Computed values

r²SCAN+rVV10 predicts that the W2 cluster on a (101)-oriented α-cristobalite SiO2 substrate with a surface density of 4.9 Si-H/nm² (remark: this method missed its lab check; reactions weren't searched for, so a lower one may exist) has a relative energy of the surface-bond-cleaving geometry versus the lowest-lying intact geometry of -2.69 eV.